crystal; space group; system; theory; remark; result
O2 Si1; P4_12_12, No. 92; α-cristobalite structure, in tension along [001], other stresses relaxed; DFT-r2SCAN; past the first instability in r2SCAN; "transverse strain (perpendicular to the load and to [100], at 5% tensile strain) 0.8 %; transverse strain (perpendicular to the load and to [100], at 7.5% tensile strain) 1.3 %; transverse strain (perpendicular to the load and to [100], at 10% tensile strain) 1.8 %; transverse strain (perpendicular to the load and to [100], at 12.5% tensile strain) 2.4 %; transverse strain (perpendicular to the load and to [100], at 15% tensile strain) 2.3 %; transverse strain (perpendicular to the load and to [100], at 15.6% tensile strain) 2.1 %"
isolated Ga atom on substrate-free 1T-HfSe2 single layer with a cross-layer Se vacancy pair on nearest-neighbour top and bottom sites; -; -; r2SCAN+rVV10; "this method missed its lab check; the empty opening is metastable"; "binding energy (at its deepest site, against the free atom, positive if bound) 2.65 eV; energy relative to bulk Ga (at its deepest site) 0.38 eV; energy relative to an adatom on the pristine sheet (at its deepest site) -0.48 eV"
HfO2 on (001)-oriented Si; -; "O atom (bonded to 2 Hf at 1.94 to 1.97 Å with an angle of 136°; 2.4 Å from the defect's centre; 7.0 Å into the amorphous HfO2 from the interface) at an O vacancy (charge 0; 5.3 Å into the amorphous HfO2 from the interface) in a stack"; DFT-HSE06; one small model of the interface; intrinsic-atomic-orbital (IAO) charge of O (ground state) -0.72 e
the reaction HCOOH* → HCOO* + H* on Ru(0001) precovered with 1.3 dmbd per nm²; -; 1.59 nm² cell, dmbd: 2,3-dimethylbutadiene; harmonic transition-state theory on rev-vdW-DF2; this method missed its lab check on clean surfaces' barriers; "log10 of the forward rate constant in s⁻¹ (200 °C) 12.5; log10 of the forward rate constant in s⁻¹ (300 °C) 12.6; log10 of the forward rate constant in s⁻¹ (400 °C) 12.7; log10 of the backward rate constant in s⁻¹ (300 °C, per site at unit coverages) 2.5"
amorphous 2:1:3 indium-gallium-zinc oxide; -; O atom (neighbours In at 2.09 Å (which has 6 O), In at 2.13 Å (6 O), In at 2.28 Å (6 O), Zn at 2.32 Å (4 O)), defect-free, quenched sample 6, 1 eV broadening, energy scale calibrated to ZnO's measured peak; LAK with a full core hole on r2SCAN geometries; "such values missed their lab check; a learned potential made the glass"; "onset of the O K-edge absorption (where the cross-section reaches 0.25 Mb) 531.35 eV; centroid of the O K-edge absorption (over 528 to 548 eV) 537.98 eV; peak energy of the O K-edge absorption (1st of 2 peaks) 533.2 eV; peak energy of the O K-edge absorption (2nd of 2 peaks) 537.9 eV"
oxidative addition [Rh(Me-amd)(CO)2] + HBr → [RhH(Me-amd)Br(CO)2] in the gas phase; -; Me-amd: N,N'-dimethylacetamidinate; transition-state theory with Eckart tunneling on r2SCAN-D4//ωB97X-D3(BJ); "the same calculation in ωB97M-V missed its lab check on rates; may be far slower at low pressure"; "log10 of the rate constant in cm³ molecule⁻¹ s⁻¹ (100 °C, high-pressure limit) -15.7; log10 of the rate constant in cm³ molecule⁻¹ s⁻¹ (200 °C, high-pressure limit) -15.3; log10 of the rate constant in cm³ molecule⁻¹ s⁻¹ (300 °C, high-pressure limit) -15.0; log10 of the rate constant in cm³ molecule⁻¹ s⁻¹ (400 °C, high-pressure limit) -14.7"
W cluster of 4 atoms on the hydroxylated α-Al2O3(0001) surface, with 15.3 bridging OH per nm²; -; lowest form found, unreacted with the surface; r2SCAN+rVV10; "this method missed its lab check; may include a change of the surface itself; the intact adatom is only metastable; rests on an intact structure that is metastable against reacting with the surface"; "binding energy per atom against isolated adatoms (positive if bound) 3.20 eV; energy to detach one atom as an isolated adatom 4.84 eV"
monoclinic HfO2; P21/c; Sc on Hf's site next to a vacancy of O, on the O site with 3 Hf neighbours at a mean 2.08 Å, net spin 0 μB at charge +1 and 1 μB at charge 0, in a metastable form at charge 0; HISS; such values missed their lab check; "vertical emission energy if radiative (electron capture at charge +1) 0.50 eV; vertical photoionization energy (electron release from charge 0) 3.24 eV"
monoclinic Ga2O3; -; complex formed by a calcium-on-gallium substitution and a tin-on-gallium substitution, charge 0, on the Ga site with 6 O at 1.94 to 2.07 Å; DFT-r2SCAN; -; "Bader charge of O (mean over 2 atoms 1.5 Å from the defect's centre) -1.33 e; Bader charge of O (mean over 2 atoms 2.5 Å from the defect's centre) -1.31 e; Bader charge of O (one atom 2.6 Å from the defect's centre) -1.31 e; Bader charge of O (one atom 2.7 Å from the defect's centre) -1.32 e; Bader charge of Ga (one atom 2.7 Å from the defect's centre) 1.99 e; Bader charge of Ga (one atom 2.8 Å from the defect's centre) 2.00 e"
amorphous InZnO_x (In/Zn = 2/1); -; "Zn atom (bonded to 4 O; 3.70 Å from the defect) at an O vacancy holding one H (charge -1; as H on metal; the missing O was bonded to 4 In; nearest metals In at 1.7 Å, In at 2.4 Å, In at 2.5 Å, In at 2.5 Å and Zn at 2.8 Å)"; LAK on r2SCAN geometries; "such values missed their lab check; a learned potential made the glass; it may ionize in a larger cell; metals trap two of the electrons, and in HSE06 such forms are almost never as stable as charge +1; includes a lasting rearrangement of the glass"; quadrupole coupling C_Q of ⁶⁷Zn -14.3 MHz
β-Si3N4(0001) with 6.0 NH2 and 6.0 NH per nm²; -; reaction N-H* + SiHMe3 → N-SiMe3* + H2 (first ligand exchange), 1.50 nm² cell; r2SCAN+rVV10; -; "H-H distance at the transition state (a bond that the reaction forms) 1.29 Å; Si-N distance at the transition state (a bond that the reaction forms) 1.86 Å; N-H distance at the transition state (a bond that the reaction breaks) 1.13 Å; Si-H distance at the transition state (a bond that the reaction breaks) 1.96 Å; lower bound on the transition state's imaginary frequency 633 cm-1"
the reaction Zr(MeCp)2* → Zr(cyclo[C(CH2)CHCHCHCH])(MeCp)* + H* on Si-terminated ZrSi2(021) (axes c < a < b); -; -; harmonic transition-state theory on rev-vdW-DF2; this method missed its lab check on barriers; "log10 of the forward rate constant in s⁻¹ (200 °C) 0.8; log10 of the forward rate constant in s⁻¹ (300 °C) 2.7; log10 of the forward rate constant in s⁻¹ (400 °C) 4.1; log10 of the backward rate constant in s⁻¹ (300 °C, per site at unit coverages) 0.2"